First-principles data

Q: What does PBEsol give for Ca2Pt3Rh (No. 166)?
A: The volume is 18.0 Å³/atom.

Q: What does r²SCAN-L give for AlBN2 (No. 115)?
A: The volume is 8.1 Å³/atom.